Computed values

With r²SCAN+rVV10, we obtain for (SeOF3)(PF6) (space group Pnma) a D_calc of 3.29 g/cm^3, a formation energy with respect to competing phases of 134 meV/atom and a cohesive energy of 3.48 eV/atom.
With r²SCAN+rVV10, we obtain for anti-K2NiF4-type Ca4Bi2O a D_calc of 5.40 g/cm^3, a formation energy with respect to competing phases of -65 meV/atom and a cohesive energy of 4.16 eV/atom.
Calculations on La2MnTiO6 (space group P21/c) with r²SCAN+U yield a D_calc of 6.19 g/cm^3 and a formation energy with respect to competing phases of -24 meV/atom.
With DFT-r2SCAN, we obtain for CaNi2SiP (space group P4/nmm) a D_calc of 5.02 g/cm^3, a formation energy with respect to competing phases of 12 meV/atom, a cohesive energy of 4.71 eV/atom and a D(E_F) of 0.53 per eV per atom.
With r²SCAN+U, we obtain for MnSnF6 (space group R-3) a D_calc of 4.13 g/cm^3 and a formation energy with respect to competing phases of -93 meV/atom. In the lab, MnSnF6 (R-3) shows a density of 3.99 g/cm³ (LiSbF6 type, from X-ray cell).
With r²SCAN+rVV10, we obtain for RbDy2Ag3Te5 (space group Cmcm) a D_calc of 6.90 g/cm^3 and a formation energy with respect to competing phases of -16 meV/atom.
Calculations on Sc2TeS2 (space group Immm) with r²SCAN+rVV10 yield a D_calc of 3.77 g/cm^3, a formation energy with respect to competing phases of 25 meV/atom and a cohesive energy of 5.35 eV/atom.
Calculations on Lu2Fe3O7 (space group P63/mmc) with DFT-r2SCAN yield a D_calc of 7.22 g/cm^3, a formation energy with respect to competing phases of 40 meV/atom and a cohesive energy of 6.07 eV/atom.
Calculations on Na2Ti3Cl8 (space group R3m) with r²SCAN+rVV10 yield a D_calc of 2.77 g/cm^3, a formation energy with respect to competing phases of 35 meV/atom and a cohesive energy of 4.05 eV/atom.
Calculations on CoRh2 (space group Immm) with DFT-r2SCAN yield a D_calc of 11.10 g/cm^3, a formation energy with respect to competing phases of 81 meV/atom, a cohesive energy of 5.14 eV/atom and a D(E_F) of 1.16 per eV per atom.
Calculations on La2MoO6 (space group I-42m) with DFT-r2SCAN yield a D_calc of 5.23 g/cm^3, a formation energy with respect to competing phases of 84 meV/atom and a cohesive energy of 6.49 eV/atom.
Calculations on NaNb6Se8 (space group I-42m) with DFT-r2SCAN yield a D_calc of 6.57 g/cm^3, a formation energy with respect to competing phases of 463 meV/atom, a cohesive energy of 4.58 eV/atom and a D(E_F) of 0.55 per eV per atom.
With DFT-r2SCAN, we obtain for LiZnPS4 (space group I-4) a D_calc of 2.73 g/cm^3 and a cohesive energy of 3.38 eV/atom.
Calculations on Mn3SiC (space group R-3m) with DFT-r2SCAN yield a D_calc of 5.63 g/cm^3, a formation energy with respect to competing phases of 147 meV/atom, a cohesive energy of 4.48 eV/atom and a D(E_F) of 0.74 per eV per atom.
Calculations on orthorhombic holmium orthoferrite with DFT-r2SCAN yield a D_calc of 8.06 g/cm^3 and a formation energy with respect to competing phases of -4 meV/atom. As measured, HoFeO3 (Pnma) has a density of 7.956 g/cm³ (single crystal, X-ray density, X-ray diffraction).
With DFT-r2SCAN, we obtain for V5Si3 (space group I4/mcm) a D_calc of 5.48 g/cm^3, a formation energy with respect to competing phases of -74 meV/atom, a cohesive energy of 5.28 eV/atom and a D(E_F) of 0.58 per eV per atom. In the lab, it shows a density of 5.32 g/cm³ (tetragonal, calculated from X-ray cell).